Computed values

formula, space group, method, formation energy [eV/atom]
orthorhombic Be2HgSeTe3Zn, Pmm2, HSE06, -0.48